DFT results

## Sr3Fe2RhO9 [P4/mmm]
r2SCAN+U results
formation energy: -2.13 eV per atom